r2SCAN + T-matrix and Boltzmann transport run on zinc-blende GaAs [F-43m], B on Ga's site, neutral (remark: this method missed its lab check) finished: number density of defects degrading the 300 K lattice thermal conductivity by 10% = 2.3e+19 per cm³, number density of defects degrading the 300 K lattice thermal conductivity by 50% = 3.9e+20 per cm³
r2SCAN on r2SCAN+rVV10 geometries run on SiOCN (amorphous, 11 at% H, model formula Si40O40N18C10H14), one NH3 molecule, at one cell's lowest site, centred 2.18 Å from the nearest atom of the undisturbed glass, closest contact N to H 2.12 Å (remark: not checked against measurements; the glass is a bond-switching model) finished: binding energy of the dissolved species in the host (free gas as zero, negative if bound) = -0.43 eV
PBEsol ΔSCF on r2SCAN+rVV10 geometries run on α-cristobalite SiO2(101) with 4.9 single silanols per nm², C atom (in a molecule with no bond to the surface; bonded to 2 H, N and C) of intact adsorbed BuNH2, coverage 0.61 per nm² (remark: not checked against measurements) finished: core-level C 1s binding-energy shift (relative to C bonded to 2 H, N and C in gaseous BuNH2) = 0.00 eV
HSE06 on r2SCAN geometries run on a-InGaZnO4 at a low density of 5.24 g/cm³, Ga atom (bonded to 4 O at 1.76 to 2.08 Å), defect-free, quenched sample 3 (remark: such values missed their lab check; a learned potential made the glass) finished: quadrupole interaction constant C_Q of the ⁷¹Ga nucleus = 38.5 MHz